| compound | symmetry | system | functional | defect formation energy [eV] |
|---|---|---|---|---|
| MgCN2 | R-3m | neutral C vacancy, C-rich | r²SCAN | 3.75 |
| MgZnPdF6 | P-31c | neutral F vacancy, F-rich | r²SCAN | 4.35 |